{"compound": "In3Al4Sb7", "space_group": "R3m, no. 160", "method": "DFT (PBEsol)", "electron effective mass [m_e]": 0.04}
{"compound": "ordered WGe0.5Si1.5", "space_group": "Amm2, no. 38", "method": "r2SCAN meta-GGA", "lattice constant a [Å]": 4.583, "lattice constant b [Å]": 4.583, "lattice constant c [Å]": 7.896, "density [g/cm³]": 10.51, "mean distance to the nearest neighbour [Å]": 2.603}
{"compound": "Cs2NaYCl6", "space_group": "Fm-3m, no. 225", "method": "G0W0+BSE", "binding energy of the lowest direct exciton [eV]": 1.800, "energy of the lowest bright exciton [eV]": 6.830, "refractive index at 589 nm with excitons": 1.700}
{"compound": "CrNiF6", "space_group": "R-3, no. 148", "method": "PBEsol+SOC", "largest spin moment on one atom [μB]": 1.963, "largest orbital moment on one atom, in size [μB]": 0.161}
{"compound": "Gd3Te2Se", "space_group": "P-3m1, no. 164", "method": "r2SCAN meta-GGA", "remark": "not the ground state", "density of states within about 0.2 eV of the Fermi level [states/eV per atom]": 0.789, "spin polarisation near the Fermi level [%]": -18.54, "largest spin moment on one atom [μB]": 6.829}
{"compound": "Zr2Se", "space_group": "P63/mmc, no. 194", "method": "GFN1-xTB (tight binding)", "remark": "doubtful: it relaxed to a cell whose proportions differ from the given one's by over 8%", "lowest optical phonon at the zone centre (negative if imaginary) [cm⁻¹]": 37.15}
{"compound": "Ba2Cu3AgO4", "space_group": "C2/m, no. 12", "system": "-1% uniaxial strain along [010]", "method": "DFT-LDA", "calculated band gap [eV]": 1.54}
{"compound": "LuTi2Ga4", "space_group": "I4/mmm", "system": "+2.4% uniaxial strain along [001]", "method": "HSE06 hybrid DFT", "remark": "without LO-TO splitting", "highest zone-center phonon [cm-1]": 285}
{"compound": "Sr3InO", "space_group": "Pm-3m, no. 221", "system": "+2% biaxial strain in the (001) plane, other dimensions held", "method": "HSE03", "calculated band gap [eV]": 0.00}
{"compound": "La4SnS3", "space_group": "I4/mmm, no. 139", "method": "PET-OMat-S (machine-learned potential)", "volume [Å³/atom]": 28.1}
{"compound": "CrAlH6", "space_group": "R-3, no. 148", "method": "DFT (PBEsol)", "remark": "without LO-TO splitting", "highest zone-center phonon [cm-1]": 1884}
{"compound": "LaAu2Pt3", "space_group": "Cmmm", "method": "r2SCAN meta-GGA", "volume [Å³/atom]": 19.6}